Simulation summary

r2SCAN+rVV10 run on SiH₂ in Pnma, no. 62 finished: calculated band gap = 3.38 eV
DD-r2SCANH with spin-orbit coupling run on TlScGa₂O₆ in Cm, no. 8 finished: excess of the least direct gap over the band gap by DD-r2SCANH = 0.01 eV
DFT-r2SCAN run on ReFeB in Pnma, no. 62 finished: formation energy = -0.20 eV/atom
r2SCAN+rVV10 run on Ba₃SbBr₃ in Pm-3m, no. 221 finished: net magnetic moment = 0.00 μB/atom